First-principles data

ZrTaC$_2$ [Pmm2, No. 25]; PBE; density 9.776 g/cm³; mean distance to the nearest neighbour 2.281 Å; lattice constant a 2.895 Å; lattice constant b 3.150 Å; lattice constant c 5.517 Å; mean distance from the C site to its 12 nearest neighbours 2.670 Å
Hf$_2$N$_2$O [Cmc2$_1$, No. 36]; PBEsol (remark: doubtful); density 6.761 g/cm³; mean distance to the nearest neighbour 1.966 Å; lattice constant b 6.263 Å; lattice constant c 5.793 Å; mean distance from the Hf site to its 4 nearest neighbours 2.007 Å